Simulation summary

r2SCAN predicts that Sn<sub>2</sub>Cr (No. 180) (under biaxial strain of +1.5% in the (0001) plane, other dimensions fixed) (remark: doubtful) has an E<sub>strain</sub> of 4.260 meV per atom and a mean biaxial stress (tension positive) of 1.969 GPa.

r²SCAN+rVV10 predicts that InPd<sub>4</sub>Co (No. 65) has a magnetic moment per atom of 0.42 μB/atom.

HSE06 gives CsSiS<sub>3</sub> (No. 2) a calculated energy band gap of 3.33 eV.

GFN1-xTB (tight binding) predicts that GeSi<sub>5</sub> (No. 42) has a volume of 23.5 Å^3/atom.

rev-vdW-DF2 predicts that V4SeS3Te4 (Cm) has a density of states N(E) averaged over approximately E<sub>F</sub> ± 0.4 eV of 0.681 states/eV per atom, a spin polarisation in the vicinity of the Fermi level of 4.75 % and a largest atomic spin magnetic moment of 0.834 Bohr magnetons.

PBEsol gives Al<sub>4</sub>FeCo<sub>3</sub> (No. 123) a magnetic moment per atom of 0.03 μB/atom.

r2SCAN gives Co<sub>8</sub>TiY<sub>3</sub> (No. 160) (remark: doubtful) a magnetic moment per atom of 0.63 μB/atom.

PBEsol predicts that Ti<sub>2</sub>FeS<sub>4</sub> (No. 216) has a cell parameter a of 9.872 Å, a calculated density of 3.864 g/cc, a mean distance to the closest neighbouring atom of 2.261 Å, a minimum first-shell coordination distance d<sub>min</sub> of S of 2.189 Å and a maximum distance from S to its first-shell neighbors of 2.438 Å. Experimentally, Ti2FeS4 (heideite, C2/m) has a density of 3.95 g/cm³.